Simulation summary

Crystal & Symmetry & Theory & Result \\
\hline
Co3Ir3Ru & P63/m, No. 176 & DFT-r2SCAN & nearest neighbours (Co–Co) 2.58 Å; nearest neighbours (Ru–Ir) 2.58 Å \\
C30H32N2O2S2Si2 & P-1 & r²SCAN+rVV10 & nearest neighbours (H–C) 1.08 Å; nearest neighbours (C–C) 1.22 Å; nearest neighbours (N–C) 1.31 Å; nearest neighbours (C–O) 1.35 Å; nearest neighbours (C–S) 1.73 Å; nearest neighbours (Si–C) 1.83 Å \\
ZnP3 & Pmmn & DFT-r2SCAN & nearest neighbours (P–P) 2.20 Å; nearest neighbours (Zn–P) 2.38 Å \\
B2 CdGd & - & DFT-r2SCAN & nearest neighbours (Gd–Cd) 3.25 Å \\
BaCa2F6 & C2/m & DFT-r2SCAN & nearest neighbours (Ca–F) 2.20 Å; nearest neighbours (Ba–F) 2.62 Å \\
InNiY & Pnma, No. 62 & DFT-r2SCAN & nearest neighbours (Ni–In) 2.65 Å; nearest neighbours (Y–Ni) 2.86 Å \\
Al2InZr & P4/mmm, No. 123 & DFT-r2SCAN & nearest neighbours (In–Al) 2.97 Å; nearest neighbours (Zr–Al) 2.97 Å \\
CeN3TaZr & P21/m, No. 11 & DFT-r2SCAN & nearest neighbours (Ta–N) 2.15 Å; nearest neighbours (Zr–N) 2.27 Å; nearest neighbours (Ce–N) 2.40 Å \\
Al3Au4La2Sn & P-4m2, No. 115 & DFT-r2SCAN & nearest neighbours (Au–Al) 2.52 Å; nearest neighbours (Au–Sn) 2.73 Å; nearest neighbours (La–Au) 3.40 Å \\
I6LiRbSr2 & R3, No. 146 & r²SCAN+rVV10 & nearest neighbours (Li–I) 3.04 Å; nearest neighbours (Sr–I) 3.23 Å; nearest neighbours (Rb–I) 3.48 Å \\
Ce3Os & Pnma, No. 62 & DFT-r2SCAN & nearest neighbours (Ce–Os) 2.56 Å \\
Co3MgO24P8 & C2, No. 5 & r²SCAN+U & nearest neighbours (P–O) 1.47 Å; nearest neighbours (Mg–O) 2.00 Å; nearest neighbours (Co–O) 2.02 Å \\
Rb2AuF5 & P4/mmm & DFT-r2SCAN & nearest neighbours (Au–F) 1.96 Å; nearest neighbours (Rb–F) 2.89 Å \\
CmZnSbO & P4/nmm, No. 129 & DFT-r2SCAN & nearest neighbours (Cm–O) 2.35 Å; nearest neighbours (Zn–Sb) 2.70 Å \\
KNpH2Br8 & P-1 & r²SCAN+rVV10 & nearest neighbours (H–Br) 1.45 Å; nearest neighbours (Np–Br) 2.68 Å; nearest neighbours (K–Br) 3.26 Å \\
Ag5Ca4Sc & P4/mmm, No. 123 & DFT-r2SCAN & nearest neighbours (Sc–Ag) 2.95 Å; nearest neighbours (Ca–Ag) 3.16 Å \\
BBa2PPd6 & R-3m, No. 166 & DFT-r2SCAN & nearest neighbours (Pd–B) 2.16 Å; nearest neighbours (Pd–P) 2.51 Å; nearest neighbours (Ba–Pd) 3.21 Å \\
AsHf6Sn2 & P-62m, No. 189 & DFT-r2SCAN & nearest neighbours (Hf–As) 2.68 Å; nearest neighbours (Hf–Sn) 2.89 Å \\
Sb2YbZn2 & P-3m1, No. 164 & r²SCAN+rVV10 & nearest neighbours (Zn–Sb) 2.68 Å; nearest neighbours (Yb–Sb) 3.15 Å \\
BiCe3O4 & P4/mmm, No. 123 & r²SCAN+U & nearest neighbours (Ce–O) 2.28 Å; nearest neighbours (Ce–Bi) 3.68 Å \\
AlPdTe2 & R3m, No. 160 & r²SCAN+rVV10 & nearest neighbours (Pd–Al) 2.58 Å; nearest neighbours (Pd–Te) 2.67 Å \\
CeAuAsO & P4/nmm & DFT-r2SCAN & nearest neighbours (Ce–O) 2.36 Å; nearest neighbours (Au–As) 2.68 Å \\
CaTe8Ti4 & R-3m, No. 166 & r²SCAN+rVV10 & nearest neighbours (Ti–Te) 2.75 Å; nearest neighbours (Ca–Te) 3.06 Å \\
Mn3Sn & Fm-3m, No. 225 & DFT-r2SCAN & nearest neighbours (Mn–Mn) 2.77 Å; nearest neighbours (Mn–Sn) 2.77 Å \\